Compound & Symmetry & Case & Functional & Result \\
\hline
Li$_2$KAs & Pmmn & (100) face, 8.9 Å thick & r2SCAN & electron affinity 2.3 eV \\
Al$_2$Ga$_3$In$_3$As$_8$ & R3m & neutral indium-on-gallium antisite (site 1 of 3), 64-atom supercell, referenced to the pure elements & PBEsol & formation energy 0.2 eV \\
Zn3Al2Sn3N8 & P-4 & neutral Al interstitial, 32-atom cell, from the pure elements & r²SCAN+D3(BJ) & formation energy 3.4 eV \\
Al$_4$CuNiCo$_2$ & Pmm2 & palladium incorporated on the cobalt sublattice (site 2 of 2), 1/8 substitution & r2SCAN & lattice constant a 2.848 Å; lattice constant b 4.089 Å; lattice constant c 8.210 Å; mean distance from the doped site to its 8 nearest neighbours 2.539 Å; change in volume per atom 1.644 % \\